{"compound": "ZnF2(101) facet", "system": "reaction Zn* + F* + Al(CH3)3(g) → Zn(CH3)* + AlF(CH3)2(g) at a top Zn atom (originally bonded to 5 F), A = 1.32 nm² per surface cell", "method": "RPBE//r2SCAN+rVV10", "remark": "not checked against measurements", "ΔE_uptake of the ligand [eV]": -0.23}
{"compound": "6-fold site of α-AlF3(01-12)", "system": "reaction Al(CH3)2* + F* + CH4(g) → Al(CH3)3* + HF(g) at a top Al atom (originally bonded to 6 F), A = 1.92 nm² per surface cell", "method": "ωB97M-V//r2SCAN+rVV10", "remark": "not checked against measurements", "ΔE_uptake of the ligand [eV]": 2.77}
{"compound": "LiF(100) facet", "system": "reaction Li* + F* + Hdmae(g) → Li(dmae)* + HF(g) (dmae = 2-dimethylaminoethoxide) at a top Li atom (originally bonded to 5 F), A = 1.18 nm² per surface cell", "method": "HSE06-D3(BJ)//r2SCAN+rVV10", "remark": "not checked against measurements", "ΔE_uptake of the ligand [eV]": 0.43}
{"compound": "GaN(0001), with three Cl for every four top Ga atoms", "system": "reaction Ga(CH3COO)* + Cl* + CH3COOH(g) → Ga(CH3COO)2* + HCl(g) at a top Ga atom (originally bonded to 3 N and 2 Cl), 1.05 nm² cell", "method": "r2SCAN+rVV10", "remark": "not checked against measurements; a state may be metastable; the polar slab has an unscreened field", "ΔE_uptake of the ligand [eV]": 3.06}
{"compound": "unmodified (-111) face of monoclinic-phase ZrO2", "system": "reaction Zr(CF3COO)3* + CF3COOH(g) → Zr(CF3COO)4* + H* (on O) at a top Zr atom (originally bonded to 6 O), A = 1.33 nm² per surface cell", "method": "ωB97M-V//r2SCAN+rVV10", "remark": "not checked against measurements; a state may be metastable", "ΔE_uptake of the ligand [eV]": -1.32}
{"compound": "CuCl2(001) facet", "system": "reaction Cu(CF3COO)* + Cl* + CF3COOH(g) → Cu(CF3COO)2* + HCl(g) at a top Cu atom (originally bonded to 4 Cl), A = 1.67 nm² per surface cell", "method": "rev-vdW-DF2//r2SCAN+rVV10", "remark": "not checked against measurements; a lower magnetic state may exist; its electronic state is in doubt", "ΔE_uptake of the ligand [eV]": 0.56}
{"compound": "six-coordinated surface site of ScF3(100)", "system": "reaction Sc* + F* + HCOOH(g) → Sc(HCOO)* + HF(g) at a top Sc atom (originally bonded to 6 F), A = 1.62 nm² per surface cell", "method": "ωB97M-V//r2SCAN+rVV10", "remark": "not checked against measurements", "ΔE_uptake of the ligand [eV]": -0.82}
{"compound": "surface-fluorinated bixbyite In2O3(111) (F coverage: 3.4 atoms/nm²)", "system": "reaction In(N2H4)* + N2H4(g) → In(N2H4)2* at a top In atom (originally bonded to 3 O and 3 F), A = 1.78 nm² per surface cell", "method": "RPBE//r2SCAN+rVV10", "remark": "not checked against measurements; a state may be metastable", "ΔE_uptake of the ligand [eV]": 1.46}
{"compound": "β-phase ZrF4(100) with a single added ZrF4 unit", "system": "reaction Zr* + F* + CH3COOH(g) → Zr(CH3COO)* + HF(g) at the added Zr atom (originally bonded to 6 F), A = 1.54 nm² per surface cell", "method": "RPBE//r2SCAN+rVV10", "remark": "not checked against measurements", "ΔE_uptake of the ligand [eV]": 0.30}
{"compound": "(-111) surface of β-ZrF4", "system": "reaction Zr(OCH3)2* + F* + CH3OH(g) → Zr(OCH3)3* + HF(g) at a top Zr atom (originally bonded to 6 F), A = 1.80 nm² per surface cell", "method": "HSE06-D3(BJ)//r2SCAN+rVV10", "remark": "not checked against measurements; a state may be metastable", "ΔE_uptake of the ligand [eV]": 0.39}
{"compound": "α-PdCl2 (110) surface", "system": "reaction Pd* + Cl* + H2O(g) → Pd(OH)* + HCl(g) at a top Pd atom (originally bonded to 4 Cl), A = 1.55 nm² per surface cell", "method": "RPBE//r2SCAN+rVV10", "remark": "not checked against measurements", "ΔE_uptake of the ligand [eV]": 0.69}
{"compound": "GaF3(01-12) with one added GaF3 unit", "system": "reaction GaBr* + F* + SiBr4(g) → GaBr2* + SiFBr3(g) at the added Ga atom (originally bonded to 6 F), 2.01 nm² cell", "method": "RPBE//r2SCAN+rVV10", "remark": "not checked against measurements; a state may be metastable", "ΔE_uptake of the ligand [eV]": -0.66}
{"compound": "LaF3(0001) facet", "system": "reaction La(tfac)2* + F* + Htfac(g) → La(tfac)3* + HF(g) (tfac = trifluoroacetylacetonate) at a top La atom (originally bonded to 9 F), A = 1.33 nm² per surface cell", "method": "r2SCAN+rVV10", "remark": "not checked against measurements; a state may be metastable", "ΔE_uptake of the ligand [eV]": 0.46}
{"compound": "NiF2(110) facet", "system": "reaction Ni* + NH3(g) → Ni(NH3)* at a top Ni atom (originally bonded to 5 F), A = 1.20 nm² per surface cell", "method": "RPBE//r2SCAN+rVV10", "remark": "not checked against measurements", "ΔE_uptake of the ligand [eV]": -1.20}